Simulation summary

GaAg2AuLa4 (R-3m)
functional: PET-OMat-S (machine-learned potential)
ΔEf: -0.49 eV/atom

Au2CoSc3 (P4/mmm), Zn_Au center, doped with 12.5% zinc
functional: N12
remark: doubtful
total spin magnetic moment of the cell: 0.214 Bohr magnetons

ZrTi4Ir (C2/m), (010) surface, 6.7 Å film
functional: PET-OMat-S (machine-learned potential)
surface energy γ: 1.65 J/m²

Sn2Au (C2/c), (001) slab, thickness t = 4.3 Å
functional: vdW-DF2
work function Φ: 4.41 eV